Simulation summary

SrZnW2O8 (space group I-4) | r2SCAN-L | formation energy: -2.32 eV/atom
Y4VP2Se (space group P2/m) | DFT-r2SCAN | formation energy: -1.20 eV/atom
Zn2GeO4 (zinc orthogermanate) (space group I-42m) | AM05 | formation energy: -1.55 eV/atom
ScHf5 (space group P-62m) | PET-OMAD-S (machine-learned potential) | formation energy: -0.01 eV/atom
MgLa2GeO6 (space group R-3) | DFT-HSE06 | formation energy: -3.01 eV/atom
Mo4AuC2As (space group P-6m2) | SCAN | formation energy: -0.01 eV/atom
Cs3Rb2AuSb2 (space group R-3m) | rev-vdW-DF2 | formation energy: -0.51 eV/atom
Co6SiGe2 (space group P-62m) | DFT-PBEsol | formation energy: -0.24 eV/atom
LaCo2PbSi (space group I4mm) | r2SCAN+rVV10 | formation energy: -0.32 eV/atom
Zr4NiPd (space group P4/mmm) | SevenNet-l3i5 (machine-learned potential) | formation energy: -0.36 eV/atom
MoCuNi2 (space group I-4m2) | AM05 | formation energy: 0.11 eV/atom
SrSn2SbAs (space group C2/m) | PET-OMAD-S (machine-learned potential) | formation energy: -0.50 eV/atom
KMgBiCl6 (space group P312) | r2SCAN+D3(BJ)-ATM | formation energy: -1.81 eV/atom
SrCaSbI (space group R3m) | DFT-PBEsol | formation energy: -1.37 eV/atom
CrCuTe4 (space group P2/m) | DFT-r2SCAN | formation energy: -0.21 eV/atom
Sr2GeN2F2 (space group P-3m1) | DFT-PBEsol | formation energy: -1.79 eV/atom